DFT results

formula  space group  theory  harmonic average of the effective mass of holes over crystal directions [m₀]
GeBi2Sb2Se7  P-3m1  TASK  0.284
C22H25Br2NO2S2Ge  P-1  optB88-vdW  3.250